Compound & Symmetry & Method & Remark & Result \\
\hline
Cu2HfTe2Se & C2/m, monoclinic & r²SCAN & - & single-crystal elastic constant C46 1.2 GPa \\
Fe3Ga & Pm-3n & r²SCAN & - & ratio of absorption cross-section to particle volume for a small sphere suspended in water at wavelengths of 400 to 700 nm 17 μm²/μm³; ratio of absorption cross-section to particle volume for a small sphere suspended in water at wavelengths of 700 to 1350 nm 5.3 μm²/μm³ \\
Rh5Pt3 & P4/mmm, tetragonal & r²SCAN & - & magnetic moment per atom 0.0 Bohr magnetons per atom \\
Ni5PtSn2 & I4/mmm & r²SCAN & - & single-crystal elastic constant C11 316 GPa; single-crystal elastic constant C12 123 GPa; single-crystal elastic constant C13 147 GPa; single-crystal elastic constant C33 270 GPa; single-crystal elastic constant C44 108 GPa; single-crystal elastic constant C66 67.1 GPa \\
MgNiF5 & P21/c, monoclinic & HSE06 & - & calculated minimum direct energy gap 3.56 eV \\
WAl4 & Cm, monoclinic & r²SCAN & - & partial DOS of W 5d states at E_F per eV and W atom 0.93; partial DOS of Al 3p states at E_F per eV and Al atom 0.13 \\
PrCr2Si2C & P4/mmm, tetragonal & r²SCAN & 4f moments left out & log-log slope of magnetic moment versus volume 1.79; incompressibility K 143 GPa \\
TiNbPt2 & Cmmm, orthorhombic & r²SCAN & - & average Ti Bader charge 1.38 e; average Nb Bader charge 1.12 e; average Pt Bader charge -1.25 e \\
LiRaYO3 & Cmcm, orthorhombic & r2SCAN + SOC & - & electronic band gap at the r2SCAN+SOC level 3.68 eV \\
Ca2MnNbO6 & P21/m, monoclinic & r2SCAN+U & - & separation of the two highest valence bands in the VBM spin channel 0.01 eV \\
orthorhombic Ga2Se3 & - & r2SCAN+rVV10 & - & average Ga Bader charge 1.06 e; average Se Bader charge -0.71 e \\
BaCaZnSn & F-43m & r2SCAN shifted to the HSE06 gap & - & α_dir(589 nm) 63 per μm; photovoltaic efficiency limit of a 0.5 μm film from direct optical transitions 4.0 % \\
RuAg2Zn5 & I4/mmm, tetragonal & r²SCAN & - & modulus of elasticity in shear 45.2 GPa; modulus of elasticity in tension 121 GPa; transverse contraction ratio 0.34; crystal density 9.21 g/cc; incompressibility K 125 GPa; universal elastic anisotropy (A_U) 2.0 \\
Sr4NiRh2C5 & C2/m, monoclinic & r²SCAN & - & ε_1 at 633 nm 4.3; imaginary permittivity ε″ at 633 nm 6.4 \\
Hf2TaIr & P4/mmm, tetragonal & r²SCAN & - & hafnium 5d occupation number per atom 3.0; hafnium 5d band centre (filled states only, Fermi level at zero) -2.40 eV; tantalum 5d occupation number per atom 4.0; tantalum 5d band centre (filled states only, Fermi level at zero) -1.57 eV; iridium 5d occupation number per atom 8.0; iridium 5d band centre (filled states only, Fermi level at zero) -3.38 eV \\
Sc2CoAg & P4/mmm, tetragonal & r²SCAN & - & ε_1 at 633 nm 0.73; imaginary permittivity ε″ at 633 nm 13 \\
SrPdBi & P-6m2, hexagonal & r2SCAN+rVV10 & - & nearest-neighbour Pd–Bi distance 2.74 angstrom; nearest-neighbour Sr–Pd distance 3.46 angstrom \\
Sr4BiNTe & Cmcm, orthorhombic & r2SCAN+rVV10 & - & calculated band gap E_g 0.7 eV \\
K3SnGe2Br9 & P-3m1, trigonal & r2SCAN+rVV10 & - & calculated band gap E_g 0.5 eV \\
SrLa4Pd4 & I4/m & r²SCAN & - & interband contribution to ε_2 at 3 eV 8.8; interband contribution to ε_2 at 5 eV 4.5 \\
Ba2YCu4O8 & Cmmm & r²SCAN & - & ratio of absorption cross-section to particle volume for a small sphere suspended in water at wavelengths of 400 to 700 nm 25 μm²/μm³; ratio of absorption cross-section to particle volume for a small sphere suspended in water at wavelengths of 700 to 1350 nm 10 μm²/μm³ \\
Mo3Se2S4 & P-6m2, hexagonal & HSE06 & - & calculated minimum direct energy gap 1.21 eV; calculated band gap including spin-orbit coupling 1.19 eV \\
Ca2NiRhN2 & Pmmm & r²SCAN & - & nickel 3d occupation number per atom 8.6; nickel 3d band centre (filled states only, Fermi level at zero) -2.13 eV; rhodium 4d occupation number per atom 8.1; rhodium 4d band centre (filled states only, Fermi level at zero) -2.60 eV; nitrogen 2p occupation number per atom 4.4; nitrogen 2p band centre (filled states only, Fermi level at zero) -4.34 eV \\
Mn2Fe3Ge & I41/amd, tetragonal & r²SCAN & - & average interband ε₂ between 800 and 2500 nm 47 \\